Computed values

Compound	Space group	Case	Method	Remark	Ionization potential [eV]	experiment
ordered Hf$_{0.5}$Zr$_{0.5}$O$_2$(010)	Pc, #7	film 10.1 angstroms in thickness	BLYP	-	6.9	-
cadmoselite (cadmium selenide)	-	(11$\bar{2}$0) surface plane, film 4.3 angstroms in thickness	PBEsol	-	5.9	CdSe (wurtzite, P63mc): ionisation energy 6.62 eV (photothreshold)
LiSi$_2$N$_3$(110)	Cmc2$_1$, #36	film 9.2 angstroms in thickness	PBEsol	-	5.6	-
Si3CGe2	I-4m2	(100) surface, 3.6 Å film	rev-vdW-DF2	-	4.5	-
zinc blende aluminum antimonide(110)	-	film 13.1 angstroms in thickness	HSE06@PBE	-	5.1	ionisation energy 5.22 eV (single crystal, (110) face, 2e+17 carriers per cm³, 300 K, p-type, photoemission threshold)
Sb8Se6TeS5	-	sheet	LDA	-	5.3	-
ordered Cd$_{0.5}$Zn$_{0.5}$Te(11$\bar{2}$0)	P3m1, #156	film 9.0 angstroms in thickness	PBEsol	-	5.4	-
wurtzite GaAs	P63mc	(11-20) surface, 6.0 Å film	HSE06@PBE	-	5.7	GaAs (phase not stated): ionisation energy 5.47 eV (photothreshold)
ordered ZnS$_{0.75}$Se$_{0.25}$(010)	Cm, #8	film 3.9 angstroms in thickness	PBE	-	6.1	-
ordered W$_{0.5}$Mo$_{0.5}$Te$_2$	-	2D sheet, +0.8% in-plane biaxial strain	PBE	-	4.8	-
CuPt-ordered In$_{0.5}$Ga$_{0.5}$As(11$\bar{2}$0)	R3m, #160	film 4.2 angstroms in thickness	r²SCAN	-	5.4	-
Cd$_2$BaCTe(11$\bar{2}$0)	P3m1, #156	film 6.6 angstroms in thickness	PBEsol	-	4.2	-
Al$_2$NP(11$\bar{2}$0)	R3m, #160	film 6.9 angstroms in thickness	PBE	-	5.3	-
zinc-blende SiGe	F-43m	(110) surface, 15.7 Å film, hydrogen-capped	PBEsol	-	4.4	-
BiSb$_3$Te$_6$	-	2D sheet	PBEsol	-	5.1	-
Zn5Se4Te	R3m	(11-20) surface, 6.0 Å film	PBEsol	-	5.6	-
Sb2SSeTe	R3m	sheet, 2 layers	PBE+D3	doubtful	5.0	-
OsCa$_2$H$_6$(111)	Fm$\bar{3}$m, #225	film 12.4 angstroms in thickness	PBEsol	-	3.9	-
ordered InSe$_{0.5}$S$_{0.5}$	P$\bar{3}$m1, #164	2D sheet, 1L	PBEsol+D3(BJ)	doubtful	6.3	-
double perovskite BYNO(110)	-	film 9.0 angstroms in thickness	r2SCAN+rVV10	-	5.5	-
layered hexagonal AlN	P63/mmc	(0001) surface, 18.8 Å film	SCAN	-	5.3	AlN (P63mc): ionisation energy 9.5 eV (air-exposed epitaxial film, unchanged after sputter and anneal, synchrotron ARUPS)
BiSnSbTe$_4$	R3m, #160	2D sheet, 2 ML	HSE06	doubtful	4.9	-
alpha-quartz silica(0001)	-	film 5.5 angstroms in thickness	PBE+D3(BJ)	-	8.4	SiO2 (amorphous): ionisation energy 9.4 eV
ordered LiTa$_{0.5}$Nb$_{0.5}$O$_3$(11$\bar{2}$0)	R$\bar{3}$, #148	film 7.8 angstroms in thickness	HSE06@PBE	-	8.1	-